Computed values

ordered Ge0.8Si0.2 (space group Imma, orthorhombic), under biaxial strain of -3% in the (010) plane / GFN1-xTB (tight binding) / elastic strain energy: 16.90 meV per atom / average of the two in-plane principal stresses (tension taken as positive): -3.387 GPa
Al1 As3 Ba3 (space group Cmce, orthorhombic) / HSE06@PBE / calculated min. direct gap: 1.307 eV
ordered Ba0.5Sr0.5ZrO3 (space group Imm2, orthorhombic), under biaxial strain of -1% in the (010) plane / rigid-ion Morse (force field) / cell volume per atom: 14.3 Å³ per atom
Br2 La1 Zr1 (space group R3m, rhombohedral), under biaxial strain of +1% in the (0001) plane / PBE+D3(BJ) / lattice parameter along the a axis: 3.725 angstrom / cell parameter along the c axis: 29.19 angstrom / mass per unit volume: 5.536 g cm⁻³ / mean NN distance: 2.916 angstrom / shortest Zr–neighbor distance in the first coordination shell: 2.791 angstrom / longest Zr bond length in the first coordination shell: 2.791 angstrom